Computed values

[HSEsol] As5P3 (space group #1) (remark: doubtful: it includes the strain energy of another functional's geometry): mixing energy relative to P and As in the Cmce structure = 40.87 meV/atom